{"formula": "Ga2AlP2As", "sg": "P3m1", "case": "-2% uniaxial strain along [1-100]", "xc": "GW (G₀W₀@PBE)", "calculated minimum direct band gap [eV]": 2.317}
{"formula": "Al3InO6", "sg": "R3, no. 146", "case": "+1.6% biaxial strain in the (0001) plane", "xc": "HSE06@PBE", "calculated minimum direct band gap [eV]": 5.236}